{"formula": "PdSnF6", "sg": "R-3", "case": "(10-11) surface", "xc": "DFT-r2SCAN", "specific surface energy [J/m^2]": 0.65}
{"formula": "Bi2Mg10Te7", "sg": "P21", "case": "(20-1) surface", "xc": "r2SCAN+rVV10", "specific surface energy [J/m^2]": 0.46}
{"formula": "monoclinic Sn4Ba3Ge2", "sg": "C2/m", "case": "(131)-oriented surface", "xc": "DFT-r2SCAN", "specific surface energy [J/m^2]": 0.54}
{"formula": "monoclinic MnLaSrSbO6", "sg": "Pc", "case": "(111)-oriented surface", "xc": "r2SCAN+U", "specific surface energy [J/m^2]": 1.26}
{"formula": "brookite TiO2", "case": "(031)-oriented surface", "xc": "DFT-r2SCAN", "specific surface energy [J/m^2]": 0.98, "observed": "TiO2 (brookite, Pbca): mean surface energy = 1 J/m² (calorimetry)"}
{"formula": "tetragonal Al2Ti6N", "sg": "I4/mmm", "case": "(101)-oriented surface", "xc": "DFT-r2SCAN", "specific surface energy [J/m^2]": 1.96}
{"formula": "hexagonal ScBrCl", "sg": "P63mc", "case": "(10-15)-oriented surface", "xc": "r2SCAN+rVV10", "remark": "may be polar", "specific surface energy [J/m^2]": 0.48}
{"formula": "rhombohedral WCu6O6F6", "sg": "R-3", "case": "(3-1-21)-oriented surface", "xc": "DFT-r2SCAN", "remark": "perhaps lowered by a distortion", "specific surface energy [J/m^2]": 0.44}